Computed values

LaInAl in #157, neutral Al self-interstitial, 27-atom host supercell, chemical potentials taken from the elemental phases | DFT-PBEsol (remark: doubtful: a reported test of magnetic order or of stability may not show what is said of it) | defect formation energy: 0.25 eV